Simulation summary

Formula, Symmetry, Theory, Shear modulus [GPa], E-modulus [GPa]
HfMnSi, Pnma, r²SCAN, 105, 251